- amorphous InGaZnO₄ with a low mass density of 5.53 g cm⁻³, Zn atom (bonded to 4 O and 1 H; to 4 O without the defect; 1.83 Å from the defect) at an O vacancy holding two H (charge 0; as two H on metals; the missing O was bonded to 4 In; nearest metals In at 2.1 Å, In at 2.3 Å, In at 2.3 Å, In at 2.5 Å and Zn at 3.5 Å): r2SCAN meta-GGA (remark: not checked against measurements; a learned potential made the glass; the structure isn't a minimum in HSE06; with the core hole its sign may differ) Zn 1s binding energy shift without final-state effects, relative to the Zn average in the defect-free film 0.73 eV, Zn 1s binding energy shift without final-state effects, relative to the same atom in the absence of the defect 0.13 eV